Compound, Space group, Theory, Remark, "E_mix (ref. Mg2PN3 and Mg2AsN3, both Cmc21) [meV per atom]"
Mg4AsPN6, No. 8, vdW-DF-cx, doubtful: it includes the strain energy of another functional's geometry, 6.846